At the rev-vdW-DF2 level, the band of the bend of GeH bonded to Ge and two Si (2 modes per cell) at the reacting site after the step Si2H6(g) → Si2H5* + H* (at two bonded surface atoms (bare Ge and bare Ge)) on H/Si(110) (H-capped everywhere but the reacting site) (simulation cell of 1.3 nm²) (remark: not checked against measurements; the product may have lower forms) shows an infrared intensity (per cell, field normal to the surface) of 1.2 km/mol.